Simulation summary

Crystal & Space group & System & Method & Remark & Result \\
\hline
hexagonal Al1 As2 B1 & P6̄m2, no. 187 & - & GGA-PBEsol & doubtful & density of electronic states g(E) within roughly 0.2 eV on either side of the Fermi level 0.053 states/eV per atom \\
hcp Mg & - & - & PW91 & - & density of electronic states g(E) within roughly 0.2 eV on either side of the Fermi level 0.418 states/eV per atom; ⟨v_F⟩ 9.981 10⁵ m/s \\
tetragonal Nb1 O4 Ru1 & I4̄m2, no. 119 & - & r²SCAN & - & density of electronic states g(E) within roughly 0.2 eV on either side of the Fermi level 0.340 states/eV per atom \\
hexagonal I2 N1 Pb1 Y1 & P6̄m2, no. 187 & - & LDA & doubtful & density of electronic states g(E) within roughly 0.2 eV on either side of the Fermi level 0.232 states/eV per atom \\
rhombohedral Hg1 Sb2 Si1 & R3m, no. 160 & - & SCAN & - & density of electronic states g(E) within roughly 0.2 eV on either side of the Fermi level 0.226 states/eV per atom; ⟨v_F⟩ 10.24 10⁵ m/s \\
LiCaZn2 & F-43m & - & PW91 & - & density of electronic states g(E) within roughly 0.2 eV on either side of the Fermi level 0.601 states/eV per atom; ⟨v_F⟩ 4.403 10⁵ m/s \\
Os & P63/mmc & -1% uniaxial strain along [11-20] & GGA-PBEsol & - & density of electronic states g(E) within roughly 0.2 eV on either side of the Fermi level 0.573 states/eV per atom; ⟨v_F⟩ 7.991 10⁵ m/s; energy relative to the unstrained structure 3.044 meV atom⁻¹; uniaxial stress (tension positive) -7.011 GPa \\
hexagonal Co6 Ta1 V1 & P6̄m2, no. 187 & - & AM05 & - & density of electronic states g(E) within roughly 0.2 eV on either side of the Fermi level 0.964 states/eV per atom \\
orthorhombic Ge9 Sn1 & Imm2, no. 44 & biaxially strained by -3% in the (100) plane & GGA-PBE & doubtful & density of electronic states g(E) within roughly 0.2 eV on either side of the Fermi level 0.038 states/eV per atom \\
monoclinic S1 Se1 Ti1 & P2/m, no. 10 & - & PBE+D3(BJ) & doubtful & density of electronic states g(E) within roughly 0.2 eV on either side of the Fermi level 0.243 states/eV per atom \\
tetragonal Mo1 O6 W1 & P4/mmm, no. 123 & - & GGA-PBE & doubtful & density of electronic states g(E) within roughly 0.2 eV on either side of the Fermi level 0.078 states/eV per atom \\
trigonal Co1 Li2 Ni1 O4 & P3̄m1, no. 164 & - & GGA-PBE & - & density of electronic states g(E) within roughly 0.2 eV on either side of the Fermi level 0.492 states/eV per atom; spin polarisation of the electronic states near the Fermi level 78.98 %; highest spin moment of any atom 0.781 Bohr magnetons \\